Calculated properties

Calculations on an In atom (bonded to 6 O; 3.73 Å from the defect) at an O vacancy (charge +2; the missing O was bonded to 1 Ga and 2 Zn; nearest metals Zn at 2.0 Å, Zn at 2.0 Å, Ga at 2.6 Å, Ga at 2.9 Å and In at 3.7 Å) in amorphous InGaZnO4 with HSE06 on r²SCAN geometries (remark: such values missed their lab check, which had only other elements; a learned potential made the glass; includes a lasting rearrangement of the glass) yield a ¹¹⁵In quadrupolar coupling constant C_Q of -320 MHz.